{"formula": "C4Si3Sn", "sg": "#215", "xc": "DFT-PBE", "mass density [g/cm3]": 4.409, "mean nearest-neighbour (NN) spacing [angstrom]": 1.953, "cell length a [angstrom]": 4.555, "mean bond length at the Si site for 4-fold coordination [angstrom]": 1.929, "mean bond length at the Sn site for 4-fold coordination [angstrom]": 2.117}
{"formula": "Ge7Si", "sg": "#146", "xc": "DFT-PBEsol", "mass density [g/cm3]": 5.417, "mean nearest-neighbour (NN) spacing [angstrom]": 2.437, "cell length a [angstrom]": 9.750, "unit-cell parameter c [angstrom]": 5.993, "mean bond length at the Si site for 4-fold coordination [angstrom]": 2.431, "mean bond length at the Ge site for 4-fold coordination [angstrom]": 2.477}
{"formula": "Pb2HfZrO6", "sg": "Imm2", "xc": "DFT (r2SCAN)", "mass density [g/cm3]": 8.968, "mean nearest-neighbour (NN) spacing [angstrom]": 2.099, "cell length a [angstrom]": 5.860, "b [angstrom]": 8.250, "unit-cell parameter c [angstrom]": 5.976, "mean bond length at the Zr site for 6-fold coordination [angstrom]": 2.110}
{"formula": "Be2CdSe3TeZn", "sg": "#25", "xc": "DFT-PBE", "mass density [g/cm3]": 5.061, "mean nearest-neighbour (NN) spacing [angstrom]": 2.386, "cell length a [angstrom]": 3.953, "b [angstrom]": 8.069, "unit-cell parameter c [angstrom]": 5.764, "mean bond length at the Cd site for 4-fold coordination [angstrom]": 2.711}